Relaxed structures from a DFT study of Hf(HN(CH3)2)(N(CH3)2)CpN adsorbed on Hf/N-terminated HfN(100)

They can include metastable forms and reference structures, such as a clean host or a free molecule. Learned potentials proposed many of the starting structures, and made any amorphous part.

A slab (C9H18Hf61N63), relaxed in rev-vdW-DF2 with the first 60 atoms held:
151
Lattice="13.205 0 0 -6.2141 11.6514 0 0 0 27.5" pbc="T T F"
N 0.01 0 6
Hf 8.166 0.388 6
N 3.117 0.777 6
Hf 11.273 1.165 6
N 6.224 1.554 6
Hf 1.175 1.942 6
N 9.331 2.33 6
Hf 4.282 2.719 6
N -0.767 3.107 6
Hf 7.389 3.495 6
N 2.34 3.884 6
Hf 10.496 4.272 6
N 5.447 4.661 6
Hf 0.398 5.049 6
N 8.554 5.437 6
Hf 3.505 5.826 6
N -1.544 6.214 6
Hf 6.613 6.603 6
N 1.563 6.991 6
Hf -3.485 7.379 6
N 4.671 7.768 6
Hf -0.378 8.156 6
N 7.778 8.544 6
Hf 2.729 8.933 6
N -2.32 9.321 6
Hf 5.836 9.71 6
N 0.787 10.098 6
Hf -4.262 10.486 6
N 3.894 10.875 6
Hf -1.155 11.263 6
Hf 0.01 0 8.265
N 8.166 0.388 8.265
Hf 3.117 0.777 8.265
N 11.273 1.165 8.265
Hf 6.224 1.554 8.265
N 1.175 1.942 8.265
Hf 9.331 2.33 8.265
N 4.282 2.719 8.265
Hf -0.767 3.107 8.265
N 7.389 3.495 8.265
Hf 2.34 3.884 8.265
N 10.496 4.272 8.265
Hf 5.447 4.661 8.265
N 0.398 5.049 8.265
Hf 8.554 5.437 8.265
N 3.505 5.826 8.265
Hf -1.544 6.214 8.265
N 6.613 6.603 8.265
Hf 1.563 6.991 8.265
N -3.485 7.379 8.265
Hf 4.671 7.768 8.265
N -0.378 8.156 8.265
Hf 7.778 8.544 8.265
N 2.729 8.933 8.265
Hf -2.32 9.321 8.265
N 5.836 9.71 8.265
Hf 0.787 10.098 8.265
N -4.262 10.486 8.265
Hf 3.894 10.875 8.265
N -1.155 11.263 8.265
Hf 8.205 0.394 10.523
Hf 11.29 1.17 10.48
Hf 4.241 2.704 10.525
Hf 7.406 3.484 10.527
Hf 10.501 4.242 10.52
Hf 0.399 5.024 10.542
Hf 3.488 5.808 10.543
Hf 6.609 6.593 10.519
Hf -3.483 7.377 10.515
Hf -0.374 8.157 10.521
Hf 2.743 8.949 10.53
Hf 5.829 9.745 10.524
Hf -4.274 10.52 10.525
Hf -1.178 11.27 10.51
N 0.022 0.005 10.637
N 3.104 0.775 10.598
N 6.221 1.55 10.582
Hf 1.17 1.94 10.61
N 9.339 2.333 10.622
N -0.756 3.107 10.622
N 2.327 3.875 10.556
N 5.443 4.64 10.563
N 8.558 5.43 10.566
N -1.543 6.2 10.568
N 1.563 6.992 10.558
N 4.676 7.771 10.569
N 7.774 8.556 10.581
N -2.333 9.328 10.566
N 0.79 10.112 10.578
N 3.907 10.879 10.63
N 11.342 1.191 12.57
N 8.088 0.365 12.748
Hf 6.232 1.565 12.705
Hf 5.452 4.672 12.7
Hf 8.545 5.435 12.708
Hf -1.542 6.257 12.706
Hf 1.56 7.005 12.706
Hf 4.661 7.753 12.709
Hf 7.789 8.51 12.709
Hf -2.313 9.287 12.701
Hf 0.782 10.074 12.71
N 4.302 2.719 12.779
Hf 2.359 3.951 12.817
N 10.467 4.352 12.756
N 0.365 5.045 12.819
N 5.858 9.633 12.762
N -4.286 10.447 12.77
N -1.132 11.246 12.794
N 1.162 1.954 12.881
Hf 9.38 2.252 12.918
N 7.403 3.475 12.865
N 3.509 5.846 12.86
N 6.606 6.599 12.855
N -3.493 7.374 12.857
N -0.369 8.159 12.878
N 2.746 8.964 12.865
Hf 3.915 10.964 12.927
Hf 3.173 0.707 13.048
Hf -0.918 3.126 12.969
Hf 6.876 11.604 12.988
C 10.126 0.867 14.865
C 10.643 2.272 14.912
C 5.098 11.602 14.919
N 2.896 0.833 15.002
Hf 1.334 1.932 15.108
C 12.551 0.756 15.237
C -1.08 2.266 15.211
N 2.291 3.96 15.179
H 4.226 3.13 15.398
H 0.487 5.059 15.396
H 1.971 6.065 15.418
H 9.247 0.616 15.482
H 10.062 3.017 15.483
H 4.17 4.941 15.466
H 4.996 10.671 15.503
C 3.647 3.997 15.743
C 1.533 5.085 15.729
H -0.864 2.824 16.144
H -0.217 0.415 16.207
H 1.559 5.089 16.84
H 3.63 3.983 16.857
H 2.689 0.162 17.397
N 1.524 1.908 17.543
H 2.371 2.49 17.594
C 1.9 0.565 18.044
H -5.191 11.556 17.984
H 0.297 3.553 18.077
H -0.441 1.945 18.303
C 0.491 2.522 18.399
H 2.231 0.609 19.097
H 0.791 2.528 19.461

A slab (C9H18Hf61N63), relaxed in rev-vdW-DF2 with the first 60 atoms held:
151
Lattice="13.205 0 0 -6.2141 11.6514 0 0 0 27.5" pbc="T T F"
N 0.01 0 6
Hf 8.166 0.388 6
N 3.117 0.777 6
Hf 11.273 1.165 6
N 6.224 1.554 6
Hf 1.175 1.942 6
N 9.331 2.33 6
Hf 4.282 2.719 6
N -0.767 3.107 6
Hf 7.389 3.495 6
N 2.34 3.884 6
Hf 10.496 4.272 6
N 5.447 4.661 6
Hf 0.398 5.049 6
N 8.554 5.437 6
Hf 3.505 5.826 6
N -1.544 6.214 6
Hf 6.613 6.603 6
N 1.563 6.991 6
Hf -3.485 7.379 6
N 4.671 7.768 6
Hf -0.378 8.156 6
N 7.778 8.544 6
Hf 2.729 8.933 6
N -2.32 9.321 6
Hf 5.836 9.71 6
N 0.787 10.098 6
Hf -4.262 10.486 6
N 3.894 10.875 6
Hf -1.155 11.263 6
Hf 0.01 0 8.265
N 8.166 0.388 8.265
Hf 3.117 0.777 8.265
N 11.273 1.165 8.265
Hf 6.224 1.554 8.265
N 1.175 1.942 8.265
Hf 9.331 2.33 8.265
N 4.282 2.719 8.265
Hf -0.767 3.107 8.265
N 7.389 3.495 8.265
Hf 2.34 3.884 8.265
N 10.496 4.272 8.265
Hf 5.447 4.661 8.265
N 0.398 5.049 8.265
Hf 8.554 5.437 8.265
N 3.505 5.826 8.265
Hf -1.544 6.214 8.265
N 6.613 6.603 8.265
Hf 1.563 6.991 8.265
N -3.485 7.379 8.265
Hf 4.671 7.768 8.265
N -0.378 8.156 8.265
Hf 7.778 8.544 8.265
N 2.729 8.933 8.265
Hf -2.32 9.321 8.265
N 5.836 9.71 8.265
Hf 0.787 10.098 8.265
N -4.262 10.486 8.265
Hf 3.894 10.875 8.265
N -1.155 11.263 8.265
Hf 8.167 0.382 10.528
Hf 11.292 1.174 10.537
Hf 4.254 2.722 10.523
Hf 7.389 3.493 10.526
Hf 10.512 4.261 10.526
Hf 0.417 5.013 10.526
Hf 3.494 5.801 10.515
Hf 6.614 6.601 10.52
Hf -3.485 7.375 10.527
Hf -0.376 8.156 10.528
Hf 2.729 8.935 10.522
Hf 5.844 9.725 10.544
Hf -4.264 10.498 10.514
Hf -1.16 11.267 10.54
N 0.017 0.015 10.58
N 3.113 0.786 10.587
N 6.216 1.557 10.579
Hf 1.175 1.959 10.629
N 9.337 2.326 10.563
N -0.769 3.11 10.562
N 2.341 3.88 10.593
N 5.442 4.656 10.568
N 8.561 5.43 10.561
N -1.531 6.203 10.566
N 1.564 6.98 10.573
N 4.667 7.761 10.575
N 7.78 8.549 10.554
N -2.325 9.322 10.558
N 0.787 10.098 10.562
N 3.9 10.88 10.567
Hf 6.233 1.549 12.719
Hf 9.316 2.324 12.709
Hf 5.478 4.663 12.709
Hf 8.554 5.436 12.708
Hf -1.551 6.222 12.705
Hf 1.559 7.014 12.708
Hf 4.684 7.776 12.715
Hf 7.789 8.518 12.699
Hf -2.309 9.298 12.703
Hf 0.783 10.096 12.72
Hf 3.882 10.871 12.716
Hf 3.126 0.747 12.777
N 11.255 1.157 12.827
N 4.317 2.722 12.785
Hf -0.798 3.099 12.842
N 10.48 4.276 12.805
N 0.395 5.073 12.767
N 3.527 5.853 12.79
N -4.255 10.459 12.766
Hf 6.987 11.607 12.775
N 8.165 0.381 12.864
N 7.389 3.489 12.863
N 6.612 6.599 12.857
N -3.484 7.368 12.864
N -0.374 8.146 12.866
N 2.732 8.929 12.852
N 5.838 9.694 12.87
N -1.157 11.257 12.868
N 1.173 1.939 12.985
Hf 2.397 3.931 13.072
H 7.388 10.521 14.861
H -3.192 11.227 14.892
N 2.261 3.777 15.035
N -0.91 3.233 15.175
H -1.979 5.082 15.156
Hf 1.127 2.266 15.328
H 10.186 2.914 15.337
H -0.175 5.216 15.265
H 11.193 1.43 15.395
C 2.238 0.03 15.51
C -5.371 11.298 15.496
C -1.052 4.637 15.59
C 11.148 2.483 15.706
C 0.276 0.06 16.734
H -1.17 4.747 16.685
C 2.491 0.681 16.752
H 11.097 2.524 16.812
H 1.01 4.433 16.981
H 6.232 11.566 17.036
H 3.456 1.063 17.077
H 3.21 3.873 17.273
C 1.282 0.683 17.494
N 1.158 3.619 17.586
C 2.524 3.755 18.12
H -0.837 3.446 18.289
H 1.151 1.1 18.488
H 2.788 2.853 18.692
C 0.175 3.613 18.677
H 2.612 4.626 18.797
H 0.185 4.556 19.255
H 0.406 2.797 19.377

A slab (C9H18Hf61N63), relaxed in rev-vdW-DF2 with the first 60 atoms held:
151
Lattice="13.205 0 0 -6.2141 11.6514 0 0 0 27.5" pbc="T T F"
N 0.01 0 6
Hf 8.166 0.388 6
N 3.117 0.777 6
Hf 11.273 1.165 6
N 6.224 1.554 6
Hf 1.175 1.942 6
N 9.331 2.33 6
Hf 4.282 2.719 6
N -0.767 3.107 6
Hf 7.389 3.495 6
N 2.34 3.884 6
Hf 10.496 4.272 6
N 5.447 4.661 6
Hf 0.398 5.049 6
N 8.554 5.437 6
Hf 3.505 5.826 6
N -1.544 6.214 6
Hf 6.613 6.603 6
N 1.563 6.991 6
Hf -3.485 7.379 6
N 4.671 7.768 6
Hf -0.378 8.156 6
N 7.778 8.544 6
Hf 2.729 8.933 6
N -2.32 9.321 6
Hf 5.836 9.71 6
N 0.787 10.098 6
Hf -4.262 10.486 6
N 3.894 10.875 6
Hf -1.155 11.263 6
Hf 0.01 0 8.265
N 8.166 0.388 8.265
Hf 3.117 0.777 8.265
N 11.273 1.165 8.265
Hf 6.224 1.554 8.265
N 1.175 1.942 8.265
Hf 9.331 2.33 8.265
N 4.282 2.719 8.265
Hf -0.767 3.107 8.265
N 7.389 3.495 8.265
Hf 2.34 3.884 8.265
N 10.496 4.272 8.265
Hf 5.447 4.661 8.265
N 0.398 5.049 8.265
Hf 8.554 5.437 8.265
N 3.505 5.826 8.265
Hf -1.544 6.214 8.265
N 6.613 6.603 8.265
Hf 1.563 6.991 8.265
N -3.485 7.379 8.265
Hf 4.671 7.768 8.265
N -0.378 8.156 8.265
Hf 7.778 8.544 8.265
N 2.729 8.933 8.265
Hf -2.32 9.321 8.265
N 5.836 9.71 8.265
Hf 0.787 10.098 8.265
N -4.262 10.486 8.265
Hf 3.894 10.875 8.265
N -1.155 11.263 8.265
Hf 8.159 0.374 10.527
Hf 11.279 1.172 10.539
Hf 1.179 1.95 10.523
Hf 4.276 2.721 10.539
Hf 7.388 3.491 10.527
Hf 10.51 4.283 10.525
Hf 3.482 5.827 10.524
Hf 6.616 6.601 10.522
Hf -3.47 7.366 10.531
Hf -0.356 8.138 10.533
Hf 2.704 8.92 10.522
Hf 5.838 9.71 10.522
Hf -4.264 10.483 10.523
Hf -1.139 11.257 10.534
N 0.013 0.003 10.555
N 3.121 0.771 10.563
N 6.225 1.552 10.567
N 9.332 2.328 10.564
N -0.76 3.119 10.576
N 2.335 3.893 10.581
N 5.441 4.664 10.573
Hf 0.399 5.065 10.638
N 8.559 5.433 10.559
N -1.543 6.223 10.558
N 1.564 6.994 10.593
N 4.663 7.767 10.57
N 7.784 8.539 10.563
N -2.31 9.313 10.573
N 0.785 10.088 10.57
N 3.889 10.865 10.563
Hf 3.119 0.756 12.708
Hf 6.22 1.558 12.72
Hf 9.319 2.327 12.709
Hf -0.795 3.04 12.74
Hf 5.463 4.66 12.715
Hf 8.537 5.429 12.707
Hf 4.706 7.768 12.707
Hf 7.778 8.543 12.712
Hf -2.331 9.327 12.705
Hf 3.913 10.883 12.704
Hf -6.196 11.63 12.706
N 8.174 0.39 12.843
N 1.18 1.92 12.821
Hf 2.378 3.844 12.769
N 10.476 4.255 12.805
N 3.546 5.831 12.793
Hf -1.598 6.2 12.843
N -3.505 7.385 12.829
N -0.403 8.183 12.764
N 2.761 8.953 12.784
Hf 0.79 10.126 12.817
N 11.272 1.152 12.878
N 4.288 2.711 12.87
N 7.391 3.488 12.864
N 0.396 5.04 12.923
N 6.615 6.598 12.861
N 5.839 9.706 12.861
N -4.262 10.477 12.86
N -1.155 11.256 12.86
Hf 1.619 7.044 13.018
N 1.345 6.943 15.006
Hf 0.41 5.266 15.111
H 2.727 2.931 15.184
N -1.659 6.113 15.178
N 1.033 9.91 15.198
H -1.017 8.107 15.335
H 0.981 8.86 15.282
H 3.121 9.643 15.255
H 0.205 1.945 15.396
H 10.546 4.247 15.381
H 9.471 5.679 15.464
H 2.56 11.338 15.547
H -2.788 7.875 15.59
H -1.014 10.317 15.597
C -2.727 5.282 15.744
C 2.358 10.272 15.738
C 1.909 3.373 15.765
C -1.776 7.452 15.774
C 0.6 2.801 15.941
C -0.022 10.551 16.005
H 0.104 11.644 15.964
C 2.069 4.392 16.755
H 2.411 10.092 16.827
H 2.947 5.018 16.888
H -2.691 5.279 16.851
H -1.621 7.431 16.872
C -0.038 3.494 16.993
H 0.024 10.231 17.061
H -1.048 3.311 17.354
C 0.862 4.477 17.494
H 0.658 5.179 18.3
